Calculated properties

Q: What does r²SCAN give for tetragonal InMnNi2 [#139]?
A: The absolute value of eQV_zz/h at the manganese nucleus is 0.604 MHz, the highest Mn NQR frequency is 0.181 MHz, the EFG tensor eigenvalue Vzz for In is 0.92 ×10²¹ V/m², the electric field gradient asymmetry η at the indium nucleus is 0.00, the absolute value of eQV_zz/h at the indium nucleus is 17.1 MHz and the highest In NQR frequency is 2.85 MHz.

Task: estimate the r²SCAN result for hexagonal Cu3Ni2Ca [#191].
Answer: colour parameter L* 77, CIE a* 6, CIE 1976 b* coordinate -6 and CIELAB chroma 8

Q: What does r2SCAN shifted to the HSE06 gap give for orthorhombic AgLaSrS3 [#62]?
A: The refractive index at 589 nm for light polarized along a is 2.64, the refractive index nb at 589 nm is 2.63 and the refractive index at 589 nm for light polarized along c is 2.64.

Q: What does r2SCAN+rVV10 give for triclinic C18H26CuN4O8S2 [#2]?
A: The per-atom electron population of the occupied N(2p) states is 3.5, the occupied N 2p band center relative to the valence band maximum is -5.87 eV, the per-atom electron population of the occupied H(1s) states is 0.6, the occupied H 1s band center relative to the valence band maximum is -6.15 eV, the per-atom electron population of the occupied Cu(3d) states is 9.3 and the occupied Cu 3d band center relative to the valence band maximum is -2.00 eV.